First-principles data

Crystal; Case; Functional; Remark; Result
fluorinated (001)-oriented m-HfO2 slab with 7.6 bridge-bonded F atoms per nm²; "surface Hf atom (bonded to 4 O and 2 F, and to F of the adsorbate; 1.0 Å below the adsorbate-free surface's top heavy atom) beside intact adsorbed SiF4, coverage 0.95 × 10¹⁴ cm⁻²"; r2SCAN ΔSCF on r2SCAN+rVV10 geometries; "its lab check passed, but had no case like this; one of several forms of this termination; the surface is metastable, as it has a lower form; its calibration, in a metal, may not carry over; at best metastable, as a reacted form is lower; less sure for a transition metal in a compound"; core-level Hf 4f7/2 binding energy (from the vacuum level of the adsorbate-free surface, calibrated to one measured line) 23.44 eV
2×1-reconstructed Si(100) surface with each dimer atom capped by a single hydrogen atom; reaction Si-H* + SiH2(NHtBu)2 → Si-SiH2(NHtBu)* + tBuNH2 (ligand exchange on a hydrogen-ended surface), simulation cell of area 1.18 nm²; RPBE//r2SCAN+rVV10; "not checked against measurements; a lower path may exist; crowded by its periodic images; the saddle may be that of another motion"; "activation barrier (from the adsorbed state) 1.22 eV; transition-state energy (relative to the separated reactants) 1.60 eV; reverse barrier (largest rise from a minimum to a saddle) 0.99 eV; overall barrier (largest rise from any state to a later one, desorption included) 1.60 eV"
GaSb (gallium antimonide); hafnium dopant on a gallium site (Hf(Ga)), charge state +1, free-carrier scattering neglected, defect concentration 1 × 10²⁰ cm⁻³; r2SCAN + T-matrix and Boltzmann transport; "this method missed its lab check on dopants that give free carriers; the defect's scattering is probably a little low"; "lattice thermal conductivity at 300 K (free paths limited by boundaries to 20 nm) 3.30 W/(m K); lattice thermal conductivity at 300 K (free paths limited by boundaries to 100 nm) 6.13 W/(m K); lattice thermal conductivity at 300 K (free paths limited by boundaries to 1000 nm) 10.2 W/(m K)"
gas-phase protolysis TaH3Cp2 + CH3C(O)OH → TaH3(CH3C(O)O)Cp + CpH; -; ωB97X-D3(BJ); -; "reaction entropy at 298 K and 1 bar 32.2 J/(mol K); zero-point contribution to the reaction enthalpy -8.3 kJ/mol"